{"compound": "ZnAlON", "space_group": "Pca21", "method": "HSE06+D3", "net moment [μB per atom]": 0.0}
{"compound": "NOF", "space_group": "P21/m", "method": "optB86b-vdW", "net moment [μB per atom]": 0.0}
{"compound": "Mg₂ZrSn", "space_group": "No. 123", "method": "r2SCAN+rVV10", "remark": "the magnetic order is undecided", "net moment [μB per atom]": 0.0}
{"compound": "BaCdIn", "space_group": "No. 12", "method": "r2SCAN meta-GGA", "net moment [μB per atom]": 0.0}
{"compound": "CdAlSbTe", "space_group": "No. 160", "method": "HSE06+D3", "net moment [μB per atom]": 0.0}
{"compound": "SrCa₂Ir", "space_group": "No. 62", "method": "r2SCAN meta-GGA", "net moment [μB per atom]": 0.0}
{"compound": "Li₂Ca₃Zn₂P₄", "space_group": "No. 12", "method": "r2SCAN+rVV10", "net moment [μB per atom]": 0.0}
{"compound": "PdAg₄", "space_group": "No. 12", "method": "r2SCAN meta-GGA", "net moment [μB per atom]": 0.0}
{"compound": "ThMg", "space_group": "No. 129", "method": "DFT (PBEsol)", "net moment [μB per atom]": 0.0}
{"compound": "Sc₄CoAl", "space_group": "No. 216", "method": "revTPSS", "net moment [μB per atom]": 0.0}
{"compound": "massicot (PbO)", "method": "HSE06+D3", "net moment [μB per atom]": 0.0}
{"compound": "AlTa₂O₆", "space_group": "No. 65", "method": "r2SCAN0", "net moment [μB per atom]": 0.0}